intermetallic Zr2CoCu [Fm-3m, No. 225] | r2SCAN + SOC | spin magnetisation 0.05 T
intermetallic TaMn4Ni15 [P4/mmm, No. 123] | r2SCAN + SOC | spin magnetisation 1.12 T
intermetallic V2Co3Ni3 [Pmmm, No. 47] | r2SCAN + SOC | spin magnetisation 0.10 T
C14H24Cl12MnN8Nb6 [Fm-3m, No. 225] | r2SCAN + SOC | spin magnetisation 0.06 T
intermetallic VFe3 [Fm-3m, No. 225] | r2SCAN + SOC | spin magnetisation 1.32 T
intermetallic Mn3Ni [Fm-3m, No. 225] | r2SCAN + SOC | spin magnetisation 1.02 T
PdTaF6 [I4/mmm] | r2SCAN + SOC | spin magnetisation 0.07 T
iron germanide (Fe13Ge3) [Pm-3m, No. 221] | r2SCAN + SOC | spin magnetisation 2.03 T